Calculated properties

hexagonal Li4Eu3TmSn4 (space group P6_3mc, No. 186) by PBE+U -> volume 26.3 Å³/atom
Ga4NPAs2 (space group I-4), +2% biaxial strain in the (001) plane by BLYP -> E_strain 6.048 meV atom⁻¹, avg. in-plane stress (+ = tension) 2.226 GPa